Compound; Symmetry; System; Theory; Remark; Result
Sr6YFeB6O18; R-3; (11-20) surface, outermost layer SrO, subsurface Sr; r2SCAN+U; -; surface energy σ 1.01 J/m2
SnZn2Se4; I-4; Sm_{Zn} defect, Wyck. 2a, frac. coords. 0 0 0, most defect-favoring growth limit; r2SCAN+rVV10 with HSE06 band edges; -; "formation energy in the +1 charge state with the Fermi level at the valence band maximum 0.86 eV; formation energy in the 0 charge state with the Fermi level at the valence band maximum 2.49 eV; formation energy in the -1 charge state with the Fermi level at the valence band maximum 4.25 eV"
6H-perovskite Ru2LaBa3O9; -; (10-10) surface, outermost layer a half-occupied layer of Ba2La2, subsurface O, from the bulk band edges; HSE06; -; CBM depth below vacuum 1.25 eV
β-Al9Mn3Si; -; (10-11) surface, outermost layer 2 Al, subsurface Al and, on the other side, outermost layer Mn, subsurface Si, Mn and 2 Al; r2SCAN; -; "surface energy averaged over both terminations 1.51 J/m2; average tensile surface stress (τ11 + τ22)/2 1.3 N/m"
LiN3; C2/m; N vacancy, site 2d at 0 0.5 0.5; r2SCAN with HSE06 band edges; -; "number of unpaired electrons in the +1 charge state 0.00; number of unpaired electrons in the 0 charge state 1; number of unpaired electrons in the -1 charge state 2"
PtRhCo2; P4/mmm; (111) surface, outermost layer PtRhCo2, subsurface PtRhCo2; r2SCAN; -; directionally averaged tensile surface stress 2.3 N/m
Ni4Sr3Li3N4; Immm; (101) surface, outermost layer a half-occupied layer of Sr, subsurface Li; r2SCAN; -; shift of the outer Sr atoms toward the vacuum, relative to the slab midplane -0.32 angstrom
Ga2CuAsTe2; I-4m2; F_{Te} defect, Δμ at the growth limit of lowest defect ΔHf; r2SCAN+rVV10 with HSE06 band edges; -; "formation energy in the +1 charge state with the Fermi level at the valence band maximum 1.77 eV; formation energy in the 0 charge state with the Fermi level at the valence band maximum 2.51 eV; formation energy in the -1 charge state with the Fermi level at the valence band maximum 2.76 eV; formation energy in the -2 charge state with the Fermi level at the valence band maximum 4.09 eV; formation energy in the -3 charge state with the Fermi level at the valence band maximum 5.08 eV"
SnAgTeSe; R-3m; -; r2SCAN+rVV10; -; enthalpy of formation -0.21 eV atom⁻¹
HfZrO4; Pc; Mg on Hf's site next to Y on Hf's site, an ordered alloy; PBE0; "Mg_Hf–Y_Hf can rearrange into a lower defect; the host may rearrange around Mg_Hf(0)"; E_bind for Mg_{Hf}⁰ + Y_{Hf}⁻ → (Mg_{Hf}–Y_{Hf})⁻ (energy released on pairing) 0.92 eV
Ru2Si3; Pbcn; interstitial H, in the growth that favours it most; r2SCAN with HSE06 band edges; -; formation energy with the Fermi level at midgap 1.19 eV
CaP4; P21/c; (001) surface, outermost layer a half-occupied layer of P, subsurface P and P, from the bulk band edges; r2SCAN; -; ionization potential (IP) 5.26 eV
Ta5Si0.75Ge2.25; I4/mcm; random alloy; r2SCAN; -; "heat of mixing 2.2 meV per atom; solid-solution interaction parameter W 0.032 eV per shared site; density 13.85 g/cm3; V/V_Vegard − 1 0.0 %"
Bi2In5Te; Cm; (010) surface, outermost layer In2Bi2, subsurface In3Te; r2SCAN+rVV10; -; work function 4.18 eV
MgBa2C6O6N6; R-3; -; r2SCAN; -; calculated band gap 4.75 eV
TlTi5Se8; C2/m; (010) surface, ending in TlTi5Se8 over TlTi5Se8; r2SCAN; -; surface energy σ 0.65 J/m2